Q: What does PBEsol give for monoclinic SnGe3Si2N8 [Pm] (uniaxially strained by +0.8% along [010])?
A: The me* is 0.30 mₑ.

Q: What does AM05 give for hexagonal SrAg5 [P6/mmm]?
A: The density of states within about 0.2 eV of the Fermi energy is 0.397 states/eV per atom.

Q: What does LDA give for BiSb [P21/m]?
A: The volume is 32.2 Å³/atom.

Q: What does RPBE give for trigonal TaSi5C6 [P3m1] (remark: doubtful: it includes the strain energy of another functional's geometry)?
A: The formation energy from the elements is -0.10 eV atom⁻¹.